First-principles data

hydroxyl-covered monoclinic HfO2(001) with a bridging OH density of 7.6 × 10¹⁴ cm⁻², surface Hf atom (bonded to 6 O, and to Cl of the adsorbate; 1.1 Å below the adsorbate-free surface's top heavy atom) beside reacted SiMe3Cl (split into C3H9Si (on O) and Cl (on Hf)), coverage 0.95 per nm²
functional: HSE06 ΔSCF on r2SCAN+rVV10 geometries
remark: its lab check passed, but had no case like this; its calibration, in a metal, may not carry over; other products may be lower; less sure for a transition metal in a compound
core-level Hf 4f7/2 binding energy (from the vacuum level of the adsorbate-free surface, calibrated to one measured line): 21.28 eV